## InBN2 in P-4m2, +1.5% uniaxial strain along [110]
PBE results
strain energy per atom: 1.526 meV/atom
tension-positive uniaxial stress: 3.146 GPa

## ordered LiGa0.5Al0.5O2 in C2/m, +3% biaxial strain in the (010) plane
PET-OMAD-S+D3(BJ) (machine-learned potential) results
strain energy per atom: 14.11 meV/atom
average in-plane normal stress (+ tensile, − compressive): 8.774 GPa

## PdSeS in P2_1/c, -1% uniaxial strain along [001]
rVV10 results
strain energy per atom: 0.122 meV/atom
tension-positive uniaxial stress: -0.174 GPa

## Fe3RhCo2 in Pmma, +0.8% uniaxial strain along [001]
MACE-MPA-0 (machine-learned potential) results
strain energy per atom: 0.350 meV/atom
tension-positive uniaxial stress: 1.115 GPa